Compound	Space group	Case	Method	Remark	Surface formation energy [J/m²]
hexagonal Sr₃Mg₆Si₅ (strontium magnesium silicide)	P6₃/m, #176	(0001) face	r²SCAN	may be polar	0.97